Calculated properties

scandium indium nitride (Sc<sub>2</sub>InN) (space group #63) by HSE12 -> density of states within about 0.2 eV of the Fermi level 0.464 states/eV per atom
palladium silver sulfide (Pd<sub>2</sub>AgS<sub>3</sub>) (space group #164) by PBEsol0 -> calculated widest gap near the Fermi level 1.042 eV, calculated gap between filled and empty levels 1.042 eV